DFT results

formula  system  theory  remark  result
InGaZnO4 (amorphous, quench rate = 270 K/ps)  Ga atom (bonded to 4 O; 3.81 Å from the defect) at interstitial H (charge +1; as a hydroxyl; nearest metals Zn at 2.3 Å, Zn at 2.4 Å, Ga at 2.5 Å, Ga at 2.8 Å and In at 3.2 Å)  LAK on r2SCAN geometries  such values missed their lab check; a learned potential made the glass  nuclear quadrupole coupling constant C_Q of ⁷¹Ga -8.9 MHz
isolated B adatom on clean Ta-terminated θ-TaN(0001)  -  transition-state theory on RPBE with rev-vdW-DF2's prefactor  the same calculation in r2SCAN+rVV10 missed its lab check on barriers  jump rate per path along the easiest diffusion direction at 25 °C 83 s⁻¹; jump rate per path along the easiest diffusion direction at 100 °C 14000 s⁻¹; jump rate per path along the easiest diffusion direction at 250 °C 5.1e+06 s⁻¹; jump rate per path along the easiest diffusion direction at 400 °C 1.3e+08 s⁻¹
polar orthorhombic (Pca21) ZrO2 with Mg on 3.12% of the cation sites and compensating vacancies on 1.56% of the O sites  (111)-oriented film, ε = 0% (biaxial), one Zr31MgO63 special quasirandom structure, monodomain, x1 along the long cell axis, x3 along P referenced to fluorite  LDA  not checked against measurements  second-order elastic constant C44 80 GPa; second-order elastic constant C55 83 GPa; second-order elastic constant C66 118 GPa
a-SiN:H ([H] = 20 at.%, cell composition Si44N62H26)  one He atom, most favorable site in one cell, center to nearest glass atom 2.69 Å before insertion, shortest contact after insertion 2.69 Å for He–H, no thermal motion  r2SCAN+rVV10  the glass is a bond-switching model  highest harmonic normal-mode frequency of the gas species with the glass network fixed 70 1/cm
zinc-blende CdS  Co interstitial defect  r2SCAN with HSE06 band edges  a lower state may be missing; a further charge may be stable  most positive thermodynamically stable charge state 2 e; q_min (lowest stable charge state) 0.00 e
H-terminated Si(111) surface, one H atop each top Si atom, after Br substitution of 7.8 H nm⁻²  removal of one surface atom as SiBr(g), cell area 1.15 nm²  RPBE//r2SCAN+rVV10  not checked against measurements; an upper bound  minimum removal energy over the sites sampled, any ligands coming from the surface 4.65 eV
vacuum-separated HfO2 (010) slab containing 6 cation layers and constructed from the monoclinic structure (space group P21/c)  1 O replaced by 2 F apiece on each surface per 26 Å² cell  HSE06 on r2SCAN+rVV10 geometries  not checked against measurements; the k-mesh can miss a band edge  VBM depth below the mean vacuum level of the two faces 9.16 eV; E_ea averaged over the two sides 3.28 eV; calculated energy gap (counting any surface states) 5.88 eV
AlN(0001) with θ(NH2) = 0.75 and θ(NH3) = 0.25 per top-layer Al atom  reaction N-H* + Mo(NtBu)2(NMe2)2 → N-Mo(NtBu)(NHtBu)(NMe2)2* (Mo(NtBu)2(NMe2)2 = bis(tert-butylimido)bis(dimethylamido)molybdenum), supercell area of 1.00 nm²  HSE06-D3(BJ)//r2SCAN+rVV10  not checked against measurements; the polar slab has an unscreened field  E(adsorbed products) − E(separated reactants), with the surface annealed 0.77 eV
first transition state in the aqueous cleavage of the Si-N bond of Si(OSiH3)2(OH)-NHSiH3 (a cluster model of silicon oxynitride) by water (helped by H3PO4)  3 further explicit waters, etchant at 1 mol/L, associative path; at this point: Si-O forms  B3LYP-D4/C-PCM  -  r(Si–N_leaving) 1.876 angstrom; imaginary frequency magnitude 134 1/cm; bond-forming Si–O distance 2.334 angstrom; angle of the bond being formed to the leaving-group bond 177 °
bare ruthenium(0001)  reaction CCTBA → C12H9Co2O6* + H* (by C-H scission; CCTBA = dicobalt hexacarbonyl tert-butylacetylene), supercell area of 1.01 nm²  RPBE//r2SCAN+rVV10  r2SCAN+rVV10 missed its lab check on barriers  TS energy relative to separated reactants -2.25 eV
interstitial H near the interface of Si3N4 on Si(001)  2.1 Å into the Si from interface 1, bonded to 1 Si at charge +1, bonded to 1 Si at charge -1  HISS  one site in one model; its depth differs with its charge; the same calculation in HSE06 missed its lab check  effective correlation energy U_eff at charge state 0 0.88 eV
dissociative electron attachment to gas-phase BH2I yielding I⁻ and BH2  -  CCSD(T)//ωB97X-D3(BJ)  not checked against measurements  thermochemical threshold at 0 K 0.71 eV